First-principles data

Q: What does SCAN give for SrAg2GeP (I4mm, no. 107) (remark: doubtful: it includes the strain energy of another functional's geometry)?
A: The heat of formation is -0.48 eV/atom.